Calculated properties

r²SCAN+rVV10 run on TaNi2Se2 (Pnma) finished: volume = 17.1 A^3/atom